Formula	Symmetry	Functional	E_form [eV per atom]
O7RuTeTi	P212121, no. 19	r²SCAN+rVV10	-1.78